Computed values

Calculations on a neutral vacancy on the Co sublattice (V_Co) (next to 10 Co and 2 Mn) in cubic Co7 Mn1 [Fm-3m] (in the cobalt-rich limit, using a cell of 32 atoms) with r²SCAN yield a defect formation energy of 1.77 eV.
With HSE, we obtain for a neutral Sn vacancy (site 2 of 3) in AgIn6Au5Sn3 [P1] (30-atom cell, from the pure elements) (remark: doubtful: it includes the strain energy of another functional's geometry) a defect formation energy of 0.58 eV.
With r²SCAN, we obtain for a neutral vacancy on the La sublattice (V_La) in monoclinic La1 Rh1 Sb2 [C2/m] (32-site supercell, all Δμ = 0 relative to the elemental phases) a defect formation energy of 3.82 eV.
Calculations on a neutral vacancy on the Pd sublattice (V_Pd) (site 3 of 5) in tetragonal Au1 Pd14 Zr1 [P4/mmm] (32-site supercell, all Δμ = 0 relative to the elemental phases) with MACE-MPA-0 (machine-learned potential) yield a defect formation energy of 1.28 eV.